Simulation summary

crystal  symmetry  system  functional  remark  result
orthorhombic Zn₂MgSrF₈  Cmmm, No. 65  -  r2SCAN  -  lattice constant a 6.692 Å; lattice constant b 7.031 Å; lattice constant c 6.647 Å
tetragonal ZnY₃  P4/mmm, No. 123  -  HSE06  -  density of states within about 0.4 eV of the Fermi level 0.975 states/eV per atom
CsRbSb2S4  C2  -  HSE06  -  lattice constant a 9.206 Å; lattice constant b 10.45 Å; lattice constant c 6.895 Å; density 3.409 g/cm³; mean distance to the nearest neighbour 2.688 Å; β of the conventional cell 119.9 °
Fe5Co4Ni  P4/m  neutral Ni-on-Co antisite, 30-atom cell  PBEsol  -  density of states within about 0.4 eV of the Fermi level 1.008 states/eV per atom; spin polarisation near the Fermi level -68.29 %; net spin moment of the cell 62.41 μB; largest spin moment on one atom 2.694 μB
TiIrRhGa  I-4m2  -  MVS  -  density of states within about 0.4 eV of the Fermi level 0.291 states/eV per atom
tetragonal Ag₈Au  I4/mmm, No. 139  -  v2-sregTM  doubtful: the k-mesh, or the interpolation on it, may be too coarse  density of states within about 0.2 eV of the Fermi level 0.257 states/eV per atom
trigonal Zn₂BeSe₂Te  P3m1, No. 156  neutral Zn monovacancy (V_Zn) (next to 4 Se), 24-atom cell, from the pure elements  r2SCAN  -  formation energy 3.27 eV
orthorhombic Ga₄PdLa  Cmcm, No. 63  (110)-oriented surface, 12.5 Å film  BEEF-vdW  doubtful  density of states within about 0.2 eV of the Fermi level 0.414 states/eV per atom
trigonal Ag₂SrS₂  P3̄m1, No. 164  (0001)-oriented surface, 13.8 Å film  PET-MAD-S 1.6 (machine-learned potential)  -  surface energy 0.38 J/m2
orthorhombic Zn₄BeSe₃Te₂  Imm2, No. 44  Ga-for-Zn substitution (Ga_Zn) (site 2 of 4), 1 in 12  MS1  doubtful: it includes the strain energy of another functional's geometry  substitution energy 1.36 eV
IrRh4  I4/m  (110) surface, 8.5 Å film  EV93  -  density of states within about 0.2 eV of the Fermi level 1.485 states/eV per atom
La2HFCl4  C2/m  -  PBEsol+D3(BJ)  doubtful  hole mass (harmonic mean over directions) 4.164 m_e
hexagonal Hg₂Yb  P6/mmm, No. 191  -  PET-OMat-S (machine-learned potential)  -  elastic constant C44 13.37 GPa; Poisson's ratio (Hill average) 0.356; longitudinal speed of sound in a polycrystal 2.650 km/s; transverse speed of sound in a polycrystal 1.252 km/s; elastic Debye temperature 146.1 K
TaHf₂S₃Te₃  -  Bi-for-Te substitution (Bi_Te) (site 2 of 3) in a sheet, 1 in 9  r²SCAN-L  -  density of states within about 0.4 eV of the Fermi level 0.404 states/eV per atom
tetragonal TiMgLi₂O₄  I4̄m2, No. 119  (100)-oriented surface, 8.1 Å film  r²SCAN+D3(BJ)-ATM  -  electron affinity 2.49 eV
tetragonal Al₄Ni₃Co₂Ti  P4mm, No. 99  -  LDA  -  density of states within about 0.4 eV of the Fermi level 0.675 states/eV per atom
triclinic Sc₃MgN  P1, No. 1  As-for-N substitution (As_N) (site 2 of 2), 1 in 6  r2SCAN  -  substitution energy 2.74 eV
hexagonal Cd₂Pr  P6/mmm, No. 191  -  PBEsol+U+SOC  -  net magnetic moment 0.93 μB/atom
triclinic Bi₂HgSn₂  P1̄, No. 2  (001)-oriented surface, 5.7 Å film  PBEsol  -  surface energy 0.62 J/m2
cubic RhAgRb₂Cl₆  Fm3̄m, No. 225  -  MS-B86bl  -  mean electron effective mass 0.44 m_e
Li2Cu2TiS4  I-42m  (001) surface, 22.5 Å film  r2SCAN  -  mean distance to the nearest neighbour 2.296 Å; distance between the film's outermost nuclei 21.02 Å; shortest distance between two atoms 2.208 Å
hexagonal Ga₅Ba₅Si  P6̄m2, No. 187  Sb-for-Si substitution (Sb_Si), 1 in 4  PET-MAD-S 1.6 (machine-learned potential)  -  substitution energy -2.33 eV
MgAgAs-type PtTiGe  -  Pb-for-Ge substitution (Pb_Ge), 1 in 8  PET-OMat-S (machine-learned potential)  -  substitution energy 1.40 eV
tetragonal Al₂Au₂Sr  P4/nmm, No. 129  (100)-oriented surface, 6.7 Å film  PBEsol  -  work function 3.57 eV
orthorhombic Ga₂Rh₂Y  Cmme, No. 67  Sn-for-Ga substitution (Sn_Ga) (4-fold site), 1 in 12  PET-OMAD-S (machine-learned potential)  -  substitution energy 0.26 eV
RbTiSe2  C2/c  -  r2SCAN  -  calculated band gap 0.89 eV
orthorhombic Ga₆Ba₂SiGe  Amm2, No. 38  -  PET-OMat-S (machine-learned potential)  -  volume 23.1 Å³/atom
tetragonal Al₂Ni₄TiSc  P4/mmm, No. 123  W-for-Ti substitution (W_Ti), 1 in 4  r2SCAN  -  lattice constant a 4.190 Å; lattice constant c 5.954 Å; mean distance from the doped site to its 8 nearest neighbours 2.494 Å; change in volume per atom 0.260 %
tetragonal Ni₅Pd₂Fe  I4/mmm, No. 139  (100)-oriented surface, 5.5 Å film  HSE06  -  density of states within about 0.2 eV of the Fermi level 0.261 states/eV per atom; spin polarisation near the Fermi level -4.19 %; largest spin moment on one atom 3.550 μB
orthorhombic Rh₂Si  Pnma, No. 62  Sn-for-Si substitution (Sn_Si), 1 in 8  r²SCAN+SOC  -  density of states within about 0.4 eV of the Fermi level 0.646 states/eV per atom
stannite SnCdCu₂S₄  -  Nb-for-Cd substitution (Nb_Cd), 1 in 4  mBEEF  -  substitution energy 0.57 eV
tetragonal Au₂PtMg₃  P4/mmm, No. 123  (110)-oriented surface, 11.2 Å film  r²SCAN+SOC  -  work function 4.13 eV